Calculated properties

Formula & Case & Theory & Remark & Result \\
\hline
Al(CH$_{3}$)$_{2}$Cl$_{2}$* + Rh(CO)$_{2}$* → Rh(CH$_{3}$)(CO)$_{2}$* + Al(CH$_{3}$)Cl$_{2}$* on RhAl(110) (Al/Rh termination) & - & rev-vdW-DF2 & this method puts whole depositions too far uphill & reaction energy (each species adsorbed separately) -0.13 eV \\
the reaction CH2C* + O* → CHC* + OH* on Mo(110) & - & r2SCAN+rVV10//rev-vdW-DF2 & not checked against measurements & reaction energy (each species adsorbed separately) 0.12 eV \\
the reaction Ru(CH3)F4* + H* → RuF4* + CH4* on Al-terminated RuAl(100) & - & optB88-vdW//rev-vdW-DF2 & this method puts whole depositions too far uphill & reaction energy (each species adsorbed separately) -0.25 eV \\
cyclo[CH$_{2}$CH$_{2}$CH$_{2}$CH$_{2}$CH](ads) → cyclo[CH$_{2}$CH$_{2}$CH$_{2}$CHCH](ads) + H(ads) over Al-terminated Al$_{3}$Ti (110) & - & r2SCAN+rVV10//rev-vdW-DF2 & not checked against measurements & reaction energy (each species adsorbed separately) 0.36 eV \\
elementary step CH$_{2}$NH* → CH$_{2}$N* + H* on the Si-terminated (210) surface of TiSi (cell with b < c < a) & - & rev-vdW-DF2 & not checked against measurements & reaction energy (each species adsorbed separately) -0.32 eV \\
dissociation of adsorbed CHC into adsorbed C2 and adsorbed H on the Ru/Si-terminated (110) surface of CsCl-type RuSi & - & optB88-vdW//rev-vdW-DF2 & not checked against measurements & reaction energy (each species adsorbed separately) 0.74 eV \\
OH-terminated amorphous Al$_{2}$O$_{3}$ (7.2 OH nm⁻²) & reaction Mo(C6H6)2 → Mo(C6H6)* + C6H6 at a full inhibitor layer of bis(dimethylamino)dimethylsilane (bound by SiMe2(NMe2)2 + H* → SiC4H12N* + C2H7N; 1.8 per nm²), 1.11 nm² of surface per supercell & optB88-vdW//r2SCAN+rVV10 & not checked against measurements; a structure isn't fully relaxed; one patch of a glass that a learned potential made; the slab has a lower form & reaction energy (from the separated reactants to the separated products) 1.93 eV \\
the reaction RhCp(CO)2* + H* → Rh(CO)2* + CpH* on Rh(111) & - & r2SCAN+rVV10//rev-vdW-DF2 & this method puts whole depositions too far uphill; the slab's lower magnetic state isn't used & reaction energy (each species adsorbed separately) -0.32 eV \\